Calculated properties

## LiSr2SiO4F (space group P21/m), Zn substituting for Li, 1 in 4
HSE06 hybrid DFT results
substitution energy: 4.26 eV

## tetragonal zircon BVO (space group I4_1/amd, No. 141), Hf_Bi, 1 in 6
r2SCAN+D3(BJ)-ATM results
substitution energy: -5.07 eV

## K2YScTe4 (space group P2/m, No. 10), I_Te (next to 3 K, 1 Sc and 2 Y), 1 in 16
HSE06 hybrid DFT results
remark: doubtful: it includes the strain energy of another functional's geometry
substitution energy: 0.71 eV

## Hf4ZnN3 (space group P6_3/mmc, No. 194), Mg_Zn, 1 in 6
r2SCAN+rVV10 results
substitution energy: 0.67 eV

## CuAu-type NbIr, bismuth replacing iridium, sublattice concentration 1/16
r2SCAN+SOC results
remark: doubtful: it includes the strain energy of another functional's geometry
substitution energy: 2.06 eV

## PtNi2Cu3Al6 (space group P4mm), Co substituting for Ni (site 1 of 2), 1 in 8
HSE06 hybrid DFT results
remark: doubtful: it includes the strain energy of another functional's geometry
substitution energy: 0.82 eV

## W2FeB2 (space group P4/mbm, No. 127), C_B, 1 in 12
TM results
remark: doubtful: it includes the strain energy of another functional's geometry
substitution energy: 2.09 eV

## Rh2Si (space group Pnma, No. 62), Sn_Si, 1 in 8
r2SCAN meta-GGA results
substitution energy: 1.74 eV

## Ca3PdAl3Ge2 (space group P31m, No. 157), Si_Ge, 1 in 6
GGA-PBEsol results
substitution energy: 0.32 eV

## La2Ir4AsP3 (space group P-4m2, No. 115), Si_As, 1 in 4
HSE06 hybrid DFT results
substitution energy: -0.58 eV

## AgCN4H4 (space group P-1, No. 2), Cd_Ag, 1 in 4
rVV10 results
remark: doubtful: the cell isn't fully relaxed
substitution energy: 0.30 eV

## TiGeO4 (space group P2_12_12, No. 18), Si_Ge, 1 in 8
HSE06 hybrid DFT results
remark: doubtful: the cell isn't fully relaxed
substitution energy: -2.76 eV